- RuO(dmpd) adsorbed on Ru(0001), dmpd: 2,4-dimethylpentadienyl: r2SCAN+rVV10//rev-vdW-DF2 (remark: the same calculation in rev-vdW-DF2 missed its lab check) ΔE<sub>f</sub> [Ru(s), CH<sub>4</sub>(g), H<sub>2</sub>O(g), H<sub>2</sub>(g) reference] 5.58 eV